Simulation summary

Formula  Symmetry  Theory  Remark  Alloy formation enthalpy from the P4/m parent compounds La4InSnGe4 and Ca4InSnGe4 [meV/atom]
Ca3LaInSnGe4  Pm, monoclinic  MS2  doubtful: it includes the strain energy of another functional's geometry  -6.969